AgAl<sub>2</sub>Ba (R-3m)
functional: PBEsol
ρ × λ parallel to the c axis: 20.22 10⁻¹⁶ Ω m²
Hill-averaged Poisson ratio: 0.261
longitudinal wave velocity of the polycrystalline aggregate: 4.106 km/s
transverse sound velocity v<sub>t</sub> of the polycrystalline aggregate: 2.337 km/s
Debye temperature from elastic constants: 261.2 K

AgAlNiZr (P-3m1)
functional: PBEsol
average volume per atom: 16 Å³/atom

CoH<sub>6</sub>Pt (R-3)
functional: r2SCAN
computed band gap: 0.0 eV

Ba<sub>2</sub>O<sub>6</sub>SSr (Fm-3m), at 1.5 GPa
functional: r2SCAN
static dielectric constant: 15